Na3WCl6 [P21/c] / r²SCAN+rVV10 / formation energy: -1.66 eV per atom
HfZrI4 [P21/m] / r²SCAN+rVV10 / formation energy: -0.95 eV per atom
NaScGe2O6 [C2/c] / r2SCAN meta-GGA / formation energy: -2.43 eV per atom
KLi2AlF6 [P63mc] / r2SCAN meta-GGA / formation energy: -3.44 eV per atom
Li2CdSiS4 [Pmn21] / HSE06 hybrid DFT / formation energy: -1.10 eV per atom
potassium niobium selenide KNbSe<sub>2</sub> [#194], no spin / r2SCAN meta-GGA / formation energy: -1.18 eV per atom
Ba<sub>3</sub>N<sub>6</sub>C<sub>2</sub> [#12] / r²SCANh / formation energy: -0.82 eV per atom
intermetallic Y<sub>2</sub>Hg [#62] / r2SCAN meta-GGA / formation energy: -0.47 eV per atom
pyrophanite (TiMnO<sub>3</sub>) / DFT (PBE) / formation energy: -2.40 eV per atom; vs measured: formation enthalpy = -1358.6 kJ/mol (pyrophanite, 298.15 K)
intermetallic AcPt<sub>2</sub>Al<sub>3</sub> [#12] / r2SCAN meta-GGA / formation energy: -1.07 eV per atom
iron palladium hydride Fe<sub>4</sub>Pd<sub>3</sub>H<sub>3</sub> [#146] / r2SCAN meta-GGA / formation energy: 0.03 eV per atom
Zn<sub>2</sub>CoSe<sub>3</sub>·8H<sub>2</sub>O [#31] / r²SCAN+rVV10 / formation energy: -0.96 eV per atom
WCsIF<sub>6</sub> [#160] / r2SCAN meta-GGA / formation energy: -2.60 eV per atom
Ag3CuVO4 [P-1] / r²SCAN+rVV10 / formation energy: -1.10 eV per atom
BaBiF6 [P1] / r²SCAN+rVV10 / formation energy: -3.04 eV per atom
vacancy-ordered double perovskite SnK<sub>2</sub>Br<sub>6</sub> [#225] / HSEsol / formation energy: -1.29 eV per atom; vs measured: SnK2Br6 (phase not stated): formation enthalpy = -1218 kJ/mol (298 K)
Cu2TiS2 [P-3m1] / r²SCAN+rVV10 / formation energy: -0.63 eV per atom
potassium sodium indium phosphide K<sub>2</sub>NaInP<sub>2</sub> [#72] / r2SCAN meta-GGA / formation energy: -0.59 eV per atom
FeAgOF<sub>2</sub> [#46] / r²SCAN+U / formation energy: -1.72 eV per atom
Sr3Sc2O5Cl2 [I4mm] / HSE06 hybrid DFT / formation energy: -3.07 eV per atom
manganese oxide MnO<sub>2</sub> [#14] / r2SCAN meta-GGA / formation energy: -1.99 eV per atom; vs measured: MnO2 (phase not stated): formation enthalpy = -519.7 kJ/mol (298 K)
RbScCl3 [Imma] / r²SCAN+rVV10 / formation energy: -2.27 eV per atom
nickel aluminum silicide NiAlSi [#139] / r2SCAN meta-GGA / formation energy: -0.42 eV per atom
barium nickel molybdenum oxide Ba<sub>2</sub>NiMoO<sub>6</sub> [#164] / r²SCAN+U / formation energy: -2.35 eV per atom